When the (112̄0) surface plane of In₂NP in R3m, #160 (t_film = 5.7 Å) is calculated with PET-OMAD-S (machine-learned potential), the surface energy is 0.73 J/m2.
When the (001) surface plane of CdO in Fm3̄m, #225 (t_film = 20.9 Å) is calculated with LDA, the density of states within about 0.2 eV of the Fermi level is 0.050 states/eV per atom.
When the (100) surface plane of RuIrO₄ in P4̄2₁m, #113 (t_film = 4.5 Å) is calculated with r²SCAN, the mean distance to the nearest neighbour is 1.909 Å, the distance between the film's outermost nuclei is 4.029 Å and the shortest distance between two atoms is 1.880 Å.
When the (112̄0) surface plane of CuGaTe₂ in R3̄m, #166 (t_film = 8.1 Å) is calculated with rSCAN, the theoretical band gap is 0.00 eV. When bulk CuGaTe2 (chalcopyrite, I-42d) is measured, the band gap is 1.23 eV.
We ran PBE on a neutral vacancy on the indium sublattice (V_In) in ordered In₀.₅Ga₀.₅AlO₃ in R3, #146 (cell size N_atoms = 40) and found that its net spin moment of the cell is 3 μB and its largest spin moment on one atom is 0.449 μB.
When Cs₂RbF₃ in Fmmm, #69 (-1.2% in-plane biaxial strain, (110)-oriented (pseudocubic {100})) is calculated with r²SCAN, the theoretical widest gap near the Fermi level is 6.000 eV and the theoretical gap between filled and empty levels is 6.000 eV.
When a neutral aluminum-on-phosphorus antisite (Al_P) (site 2 of 2) in ordered AlP₀.₅Sb₀.₃₇₅As₀.₁₂₅ in R3m, #160 (32-atom supercell, elemental reference states) is calculated with PBE+D3(BJ) (remark: doubtful: it includes the strain energy of another functional's geometry), the formation energy is 3.55 eV.
We ran PBEsol on the (001) surface plane of ε-FeSi (t_film = 8.8 Å) and found that its magnetic moment is 0.25 μB/atom.